Computed values

Formula & Symmetry & Case & Method & Remark & Result \\
\hline
gas-phase decomposition of the GaCl2(OCH2CF3)⁻ anion to OCH2CF3⁻ and neutral GaCl2 & - & - & ωB97M-V//ωB97X-D3(BJ) & not checked against measurements & dissociation energy at 0 K 3.16 eV \\
clean Rh(111) & - & reaction F* + H* → HF (ligand's removal by adsorbed hydrogen; following HF → F* + H*), 0.99 nm² cell & r²SCAN+rVV10 & not checked against measurements; r2SCAN+rVV10's magnetism here may be an artefact & ΔE_rxn (separated products) 0.68 eV; ΔE(ads. products), pre-desorption reaction energy 0.40 eV; desorption energy of the gas-phase product 0.28 eV \\
zinc-blende InAs & F-43m & interstitial Cu, with the pure elements as reservoirs & r²SCAN+rVV10 with HSE06 band edges & a lower state may be missing; not checked against measurements & formation energy ΔEf with the Fermi level at the center of the bandgap 0.84 eV; most stable charge state with the Fermi level at midgap 1 e \\
CaTiO3 in the perovskite structure with 1 H_i and 1 Ti-site Al per 8 f.u. & - & lowest arrangement found, stress-free, space group P1, pseudocubic axes a ≤ b ≤ c & r²SCAN+rVV10 & not checked against measurements; the cell is polar, so this may be a frozen ferroelectric's response; includes local shifts around the defects & polarization estimated from nominal ionic charges 5.3 μC/cm2 \\
Ba-substituted perovskite SrTiO3 (1 Ba on Sr sites per 4 formula units) & - & (001) film clamped to the lattice of SrRuO3, space group Pm & r²SCAN+rVV10 & not checked against measurements; for one orientation of the dopants & mean Ba–X distance (X = bonded atom) 2.793 Å; smallest nearest-neighbor distance around Ba 2.751 Å; effective coordination number of Ba 11.9; maximum deviation of barium from its ideal crystallographic position 0.05 Å; mean Sr–X distance (X = bonded atom) 2.761 Å; smallest nearest-neighbor distance around Sr 2.691 Å \\
amorphous HfO2 with 6.7 OH per nm² & - & tris(dimethylamino)(methyl)silane adsorbed, 1.19 nm² cell, gas at 10 Pa & transition-state theory on ωB97M-V//r²SCAN+rVV10 & not checked against measurements; one patch of a glass that a learned potential made & log₁₀ of the equilibrium fractional surface coverage of the undissociated molecule at 250 °C, reactions excluded -4.6 \\
lanthanum-doped wurtzite AlN (8.33% of cation sites) & - & (0001) film at -1% biaxial strain, one quasi-random Al44La4N48 cell, single domain & GGA-PBEsol & the same calculation in r2SCAN+rVV10 missed its lab check & piezoelectric strain coefficient d33,f of a clamped thin film, normal to the film plane 4.29 pm/V \\
the gas-phase dissociation Ge(allyl)Cl3⁺ → GeCl3 + allyl⁺ & - & - & ωB97M-V//ωB97X-D3(BJ) & not checked against measurements & dissociation energy at 0 K 1.41 eV \\